{"formula": "cobalt monoboride (CoB)", "sg": "No. 62", "xc": "r2SCAN", "enthalpy of formation [eV per atom]": -0.29}
{"formula": "MgCu₂Ge", "sg": "No. 194", "xc": "r2SCAN", "enthalpy of formation [eV per atom]": -0.10}